Simulation summary

Ba$_{2}$CuAu$_{6}$Ga (R$\bar{3}$m) was studied in DFT-r2SCAN, where its optical dielectric constant (real part, 633 nm) equals -0.10 and its imaginary part of the relative permittivity at 633 nm equals 17. Gd$_{2}$OSeF$_{2}$ (P6$_{3}$/m) was studied in DFT-r2SCAN, where its principal EFG component V$_{zz}$ at the O site equals 1.18 ×10²¹ V/m², its η of the EFG at O equals 0.19, its absolute value of eQV_zz/h at the oxygen nucleus equals 0.733 MHz, its highest O NQR frequency equals 0.218 MHz, its principal EFG component V$_{zz}$ at the Se site equals -4.70 ×10²¹ V/m² and its η of the EFG at Se equals 0.72. Within r²SCAN+rVV10, Ba$_{2}$SnS$_{4}$ (Pna2$_{1}$) is found to have an elastic stiffness C11 of 67.3 GPa, an elastic stiffness C12 of 22.2 GPa, an elastic stiffness C13 of 25.8 GPa, an elastic stiffness C22 of 47.3 GPa, an elastic stiffness C23 of 29.1 GPa and an elastic stiffness C33 of 59.1 GPa. Within DFT-r2SCAN, Au4InSb (Cm) is found to have a Sb 5s electron count per atom (filled states) of 1.8, a band center ε_5s − E$_{F}$ of occupied Sb states of -9.43 eV, a Sb 5p electron count per atom (filled states) of 3.5 and a band center ε_5p − E$_{F}$ of occupied Sb states of -3.56 eV. Within DFT-r2SCAN, Y5BiP4 (R-3m) is found to have a density of states at the Fermi level with spin-orbit coupling of 0.18 per eV per atom. CrPd$_{2}$Pt (I$\bar{4}$m2) was studied in DFT-r2SCAN, where its abs(m$_{spin}$) on Cr (SOC) equals 3.24 μ_B. Within DFT-HSE06, PdTiF$_{6}$ (R$\bar{3}$) is found to have a calculated band gap E$_{g}$ of 4.1 eV. Within r²SCAN+rVV10, DyIBr$_{2}$ (C2/m) is found to have a mean atoms-in-molecules (AIM) basin volume for Dy of 16.2 Å3, a mean atoms-in-molecules (AIM) basin volume for I of 51.0 Å3 and a mean atoms-in-molecules (AIM) basin volume for Br of 39.9 Å3. Within DFT-r2SCAN, PdPuOTe2 (P4/nmm) is found to have a density of states at the Fermi level with spin-orbit coupling of 0.87 per eV per atom. Within r²SCAN+rVV10, C6H10CuN2O6S (P-1) is found to have a V/N of 10 Å^3/atom. Within DFT-r2SCAN, La$_{3}$Ni$_{7}$Si$_{4}$ (C2/m) is found to have a lightness (L*) of 78, a CIE a* of 2, a b* value of 6 and a CIELAB chroma C* of 6. Nb$_{6}$PtAu (Pm$\bar{3}$) was studied in DFT-r2SCAN, where its unscreened intraband plasma energy equals 3.28 eV, its lowest volume plasmon energy E$_{p}$ equals 13.83 eV, its localised surface plasmon Q factor (−ε$_{1}$/ε$_{2}$) for 633 nm light equals 0.19, its solar absorptance α$_{s}$ (opaque) equals 32 %, its visible light transmittance of a 10 nm film equals 12 % and its average interband ε₂ between 800 and 2500 nm equals 68.